## F at the (11-22)[1-100] symmetric tilt grain boundary in hcp Ru, one solute atom per 0.95 nm²
GGA-PBEsol results
remark: the same calculation in r2SCAN missed its lab check
segregation energy at the preferred site with respect to the substitutional position in bulk Ru (negative = exothermic): -0.99 eV

## Mn at the coincidence interface of Ru(0001) with Ti-terminated TiN(111), one solute atom per 1.01 nm², matched at 16:13 surface cells, rotated by 13.9°, TiN strained by 0.3% and 0.3%
r2SCAN meta-GGA results
remark: not checked against measurements; an idealized interface, with no sites tried inside the TiN
segregation energy at the preferred site with respect to the substitutional position in bulk Ru (negative = exothermic): -0.12 eV